Calculated properties

Task: estimate the r²SCAN+D3(BJ)-ATM result for Mg1 Pd4 Sn2 Y1 [R3̄m, No. 166] (remark: doubtful: it includes the strain energy of another functional's geometry).
Answer: heat of formation -0.78 eV/atom

Task: estimate the DFT (PBEsol) result for Hf2TiNi2 [Immm].
Answer: heat of formation -0.35 eV/atom

Task: estimate the DFT (PBEsol) result for Co3 Fe12 Ni1 [Pm3̄m, No. 221].
Answer: heat of formation 0.00 eV/atom

Task: estimate the PET-MAD-S 1.6 (machine-learned potential) result for Ga1 Hf2 Sb2 Zr4 [Amm2, No. 38].
Answer: heat of formation -0.69 eV/atom

Q: What does DFT (PBEsol) give for Ba2AuSi [R3m]?
A: The heat of formation is -0.54 eV/atom.

Task: estimate the DFT-LDA result for Be1 Hf1 Si1 [P6₃/mmc, No. 194] (remark: doubtful: it includes the strain energy of another functional's geometry).
Answer: heat of formation -0.70 eV/atom

Task: estimate the PET-MAD-S 1.6 (machine-learned potential) result for Ag1 Na3 Ra2 S8 Si2 [P2, No. 3].
Answer: heat of formation -1.39 eV/atom

Q: What does rVV10 give for Mn1 P1 Se4 [C2/m, No. 12]?
A: The heat of formation is -0.21 eV/atom.

Q: What does r2SCAN meta-GGA give for Al3 Ge2 La3 Ni1 [P6̄2m, No. 189]?
A: The heat of formation is -0.72 eV/atom.

Q: What does DFT-LDA give for C2 Ca1 F6 O6 S2 [R3̄, No. 148] (remark: doubtful: it relaxed to a cell whose proportions differ from the given one's by over 8%)?
A: The heat of formation is -2.01 eV/atom.

Task: estimate the PET-OMat-S (machine-learned potential) result for Ca4Tl4S4BrCl3 [R3m] (remark: doubtful: it includes the strain energy of another functional's geometry).
Answer: heat of formation -1.62 eV/atom

Q: What does r²SCAN+SOC give for Ta4 Ti4 W3 [C2/m, No. 12] (remark: doubtful: it includes the strain energy of another functional's geometry)?
A: The heat of formation is -0.01 eV/atom.